First-principles data

Compound & Space group & Theory & Atomic volume [Å³/atom] \\
\hline
Nb$_4$Si$_3$ & P2$_1$/c & DFT (r2SCAN) & 15.8 \\
Ta$_2$Ti$_3$N$_4$ & P$\bar{3}$m1 & DFT (r2SCAN) & 10.8 \\
NiBa$_2$SbO$_6$ & R$\bar{3}$m & DFT (r2SCAN) & 14.0 \\
TiAsO$_3$ & C2/c & r2SCAN+U+rVV10 & 12.6 \\